First-principles data

Task: estimate the rev-vdW-DF2 result for Ta$_{2}$NbC$_{3}$ [Immm, No. 71] (remark: doubtful: it includes the strain energy of another functional's geometry).
Answer: mixing energy relative to TaC and NbC in the Fm$\bar{3}$m structure -4.353 meV atom⁻¹

Task: estimate the GGA-PBEsol result for TaNb$_{3}$C$_{4}$ [Pm$\bar{3}$m, No. 221] (remark: doubtful: it includes the strain energy of another functional's geometry).
Answer: mixing energy relative to TaC and NbC in the Fm$\bar{3}$m structure -2.301 meV atom⁻¹